DFT results

- ordered Ga0.2Al0.8P0.8As0.2 [No. 160]: DFT-HSE06 CBM effective mass 0.32 m_0
- CdZn4S4Se [I-4m2]: DFT-r2SCAN CBM effective mass 0.17 m_0
- CsRbCdSnCl6 [R3]: AM05 CBM effective mass 0.35 m_0
- ordered MgSn0.75Ge0.25Sb2 [No. 1]: DFT-r2SCAN (remark: doubtful) CBM effective mass 0.09 m_0
- Au3Al2GaSe6 [No. 12]: rMS-RPBEl CBM effective mass 0.14 m_0
- CsCuC2 [No. 123]: DFT-HSE06 CBM effective mass 0.49 m_0
- Li4AgBr5 [No. 160]: DFT-PBEsol CBM effective mass 0.44 m_0
- K2BaMo2O8 [R-3m]: r²SCAN+D3(BJ)-ATM CBM effective mass 2.60 m_0
- PbCd2Se3 [P3m1]: DFT-r2SCAN CBM effective mass 0.24 m_0
- NaCu2Ag3Cl6 [No. 5]: TM CBM effective mass 0.29 m_0
- ordered Na0.5K0.5Se0.5S0.5 [No. 156]: DFT-PBEsol CBM effective mass 0.23 m_0
- Rb2PdF3Cl [No. 38]: HISS (remark: doubtful) CBM effective mass 1.80 m_0
- Mg2Cd4SeSTe4 [C2]: rev-vdW-DF2 CBM effective mass 0.07 m_0
- LiCd2GaO4 [No. 121]: TASK CBM effective mass 0.32 m_0
- CsAgPbF6 [No. 149]: DFT-r2SCAN CBM effective mass 1.03 m_0
- Rb2HfCl4Br2 [I4/m]: DFT-PBEsol (remark: doubtful) CBM effective mass 1.72 m_0
- ordered FrNaTe0.5Se0.5 [No. 74]: r²SCAN+D4 CBM effective mass 0.22 m_0
- ordered Mg0.8Zn0.2S0.8Te0.2 [No. 82]: DFT-PBEsol CBM effective mass 0.21 m_0
- Cs2ScCl5 [No. 123]: r²SCAN+D3(BJ)-ATM+SOC (remark: doubtful) CBM effective mass 2.64 m_0
- KLiO [No. 129]: DFT (LDA) CBM effective mass 0.50 m_0
- Sr2OIBr [No. 46]: DFT-r2SCAN CBM effective mass 0.34 m_0
- half-Heusler TiRhSb [F-43m]: WC CBM effective mass 0.64 m_0
- BaSrLa4Mg2O10 [I422]: DFT-r2SCAN CBM effective mass 0.92 m_0
- Sr3SSe2 [No. 164]: DFT (LDA) CBM effective mass 0.39 m_0